M08-HX predicts that Ga2AlP3 [I-4m2] (at 3 GPa) has a calculated energy gap of 4.0 eV.
PBEsol predicts that Pd2Ag3 [R-3m] has an atomic volume of 16 Å^3/atom.
PBEsol predicts that RuWO5 [Amm2] has an E_f of -1.6 eV atom⁻¹.
MACE-MPA-0 (machine-learned potential) predicts that Hf2Ti2C [P-3m1, #164] (fixed Hf2Ti2O cell) (remark: without LO-TO splitting) has a highest-frequency Γ mode without LO–TO splitting of 486 cm⁻¹.
HISS+SOC gives Cs2AgAuTiS4 [C222, #21] (under 1.5 GPa pressure) an atomic volume of 27 Å^3/atom.
LDA gives Mg2PdO4 [Cmmm, #65] a calculated energy gap of 1.6 eV.
HSE12 predicts that Sc2ZrTe4 [Cmmm] has a mean density of states in a window of roughly ±0.2 eV centred on E_F of 0.437 states/eV per atom.
MACE-MPA-0 (machine-learned potential) predicts that TiRuIrPt [Pmmm, #47] has a Voigt–Reuss–Hill shear modulus of 139.0 GPa, a modulus of elasticity (Hill average) of 355.2 GPa, a polycrystalline Poisson's ratio ν (Hill average) of 0.277, a longitudinal sound velocity v_l (polycrystalline) of 5.469 km s⁻¹, a v_t (polycrystal) of 3.035 km s⁻¹ and a θ_D from elastic constants of 410.4 K.